delafossite CuAlO2 (R-3m) by GGA-PBE → magnetic moment 0.00 μB/atom
Lu₂MgSe₄ (Cmmm, orthorhombic) by r²SCAN → formation energy from the elements -1.82 eV per atom
CrF₆Rb (R3̄, rhombohedral) by r²SCAN+U (remark: the magnetic order is undecided) → max. atomic moment 0.87 μB, saturation magnetisation μ_0M_s 0.10 T, FM stabilisation energy against the most favourable competing order 0.0 meV per magnetic atom
As₂Be₂CuNa (P4/nmm, tetragonal) by HSEsol → formation energy from the elements -0.30 eV per atom